{"compound": "chlorine-terminated Si(001)-2×1 surface", "system": "reaction Si2H6(g) + Cl* → SiH3* + SiH3Cl(g) (exchange with a surface group; the two bonds swap partners) at a surface Ge atom next to Ge, 2.36 nm² surface cell", "method": "transition-state theory on r2SCAN+rVV10", "remark": "not checked against measurements", "log10(rate/s⁻¹) per free site from the gas at 1 Torr, 400 °C": -12.9, "log10(rate/s⁻¹) per free site from the gas at 1 Torr, 600 °C": -9.5, "log10(rate/s⁻¹) per free site from the gas at 1 Torr, 800 °C": -7.4, "log10(rate/s⁻¹) per free site from the gas at 1 Torr, 1000 °C": -5.9, "log10 k_ads→TS (k in s⁻¹) at 400 °C": -4.6}
{"compound": "a-SiO2 surface, OH coverage 4.1 nm⁻²", "system": "etch step (*O)3SiF + HCl(g) → (*O)2SiClF + *OH (HCl breaking the Si-O back bond), initial bond lengths at one Si site: Si–F 1.59 Å, Si–O 1.60, 1.63, 1.63 Å, cell area 1.45 nm²", "method": "transition-state theory on ωB97M-V//r2SCAN+rVV10", "remark": "r2SCAN+rVV10 missed its lab check on barriers; one patch of a glass that a learned potential made; one site of one small amorphous model; the reference surface relaxed to a lower form; the surface is metastable, as it has a lower form", "log10(rate/s⁻¹) per free site, from the gas at 1 Torr and 25 °C": -16.4, "log10(rate/s⁻¹) per free site, from the gas at 1 Torr and 250 °C": -8.3, "log10(rate/s⁻¹) per free site, from the gas at 1 Torr and 600 °C": -3.9, "log10 k_ads→TS (s⁻¹) at 25 °C, adsorbed state as reactant": -12.2, "log10 k_ads→TS (s⁻¹) at 250 °C, adsorbed state as reactant": -1.8, "log10 k_ads→TS (s⁻¹) at 600 °C, adsorbed state as reactant": 3.8}
{"compound": "Si(100)-(2×1):H (one H per dimer atom)", "system": "reaction Si-H* + ZrCl4 → Si-Cl* + ZrHCl3 (ligand's swap with surface hydrogen), 1.18 nm² supercell", "method": "transition-state theory on r2SCAN+rVV10", "remark": "not checked against measurements; the products lie above the transition state", "log10(r/s⁻¹) per free site from the gas at 1 Torr and 100 °C": -8.8, "log10(r/s⁻¹) per free site from the gas at 1 Torr and 200 °C": -6.8, "log10(r/s⁻¹) per free site from the gas at 1 Torr and 300 °C": -5.5, "log10(r/s⁻¹) per free site from the gas at 1 Torr and 400 °C": -4.5, "log10 surface reaction rate constant (s⁻¹, from the adsorbed state, 100 °C)": -3.1, "log10 surface reaction rate constant (s⁻¹, from the adsorbed state, 200 °C)": 0.1}